Calculated properties

CaLaMg10 in Pmmm by r²SCAN -> real permittivity ε′ at 633 nm -15, imaginary part of the dielectric function at 633 nm 18
ZrV2Al5 in I4/mmm by r²SCAN -> real permittivity ε′ at 633 nm 3.1, imaginary part of the dielectric function at 633 nm 23